TiNiGeV (Pmn21, No. 31), (100) slab, 4.2 Å thin film by optB88-vdW => DOS within ~0.2 eV of E_F 1.234 states/eV per atom
Al7Ga7SbAs13 (R3, No. 146) by PBEsol => cell length a 10.70 Å, cell length c 19.81 Å